Computed values

Calculations on neutral Ge on the Al site ($\mathrm{Ge_{Al}}$) in Y$_{2}$FeAl$_{4}$Ge$_{2}$ [I4/mmm] (36-atom cell, from the pure elements) with DFT (r2SCAN) yield an energy of formation of 0.2 eV. Calculations on a neutral H vacancy ($\mathrm{V_{H}}$) in portlandite CaH$_{2}$O$_{2}$ (70-atom cell, from the pure elements) with PET-OMat-S+D3(BJ) (machine-learned potential) yield an energy of formation of 2.0 eV. With r²SCAN+SOC, we obtain for the neutral Zn self-interstitial ($\mathrm{Zn_{i}}$) in SrZn$_{4}$Ge$_{3}$ [P4/mmm] (32-atom cell, from the pure elements) (remark: doubtful: it includes the strain energy of another functional's geometry) an energy of formation of 1.5 eV. Calculations on a neutral Cu vacancy ($\mathrm{V_{Cu}}$) (6-fold site) in YCu$_{6}$Ge$_{2}$ [P4/mmm] (36-atom cell, from the pure elements) with hybrid DFT (HSE06) (remark: doubtful: it includes the strain energy of another functional's geometry) yield an energy of formation of 0.8 eV. Calculations on a neutral Au vacancy (8-fold site) in Y4Au3Zn [P4/mmm] (32-atom cell, from the pure elements) with DFT-LDA (remark: doubtful: it includes the strain energy of another functional's geometry) yield an energy of formation of 2.4 eV. Calculations on a neutral Sb vacancy ($\mathrm{V_{Sb}}$) in SrPt$_{5}$Sb [P$\bar{1}$] (42-atom cell, from the pure elements) with DFT (r2SCAN) yield an energy of formation of 3.0 eV. Calculations on a neutral H interstitial in NiB [C2/c] (32-atom cell, B-rich) with r²SCAN+rVV10 yield an energy of formation of 1.3 eV. Calculations on neutral Mg on the Na site ($\mathrm{Mg_{Na}}$) in KNaMg$_{2}$Bi$_{2}$ [P4mm] (24-atom cell, from the pure elements) with PET-OMat-S (machine-learned potential) yield an energy of formation of 1.1 eV.